NiAl4Sn [P4/mmm] by DFT-LDA → E_f -0.21 eV atom⁻¹
ZrPt2Se4Te2 [P-3m1] by HSE06 hybrid DFT (remark: doubtful: it includes the strain energy of another functional's geometry) → E_f -0.82 eV atom⁻¹
Pb2OFI [Cmme] by r2SCAN meta-GGA → E_f -1.63 eV atom⁻¹
Ba2SrZrAl2O9 [P-3m1] by MACE-MPA-0 (machine-learned potential) → E_f -2.91 eV atom⁻¹
YMoO4 [C2/c] by OFR2 (remark: doubtful: it includes the strain energy of another functional's geometry) → E_f -2.79 eV atom⁻¹
WRu2Cu [Cmcm] by optB88-vdW (remark: doubtful: it includes the strain energy of another functional's geometry) → E_f 0.11 eV atom⁻¹
Ba3SrAg4Se6 [Cm] by OFR2 → E_f -1.30 eV atom⁻¹
cubic YOH [F-43m] by DFT (PBEsol) → E_f -2.39 eV atom⁻¹
In5Ni [P4/mmm] by TPSS (remark: doubtful: it includes the strain energy of another functional's geometry) → E_f 0.01 eV atom⁻¹
Ag4I3Cl [Pm-3m] by DFT-LDA → E_f -0.39 eV atom⁻¹
ZnLaAg2 [R-3m] by WC → E_f -0.20 eV atom⁻¹
InScY4Sb6 [Cm] by MACE-MPA-0 (machine-learned potential) → E_f -0.69 eV atom⁻¹
CsRbPbBrI3 [Imm2] by r²SCAN+SOC → E_f -1.48 eV atom⁻¹
Cu3AlS4 [I-42m] by DFT (PBEsol) → E_f -0.54 eV atom⁻¹
stannite-type Zn2CuInS4 by DFT (PBEsol) → E_f -0.66 eV atom⁻¹
Sr2PdGa3 [P-6m2] by HSE06 hybrid DFT → E_f -0.61 eV atom⁻¹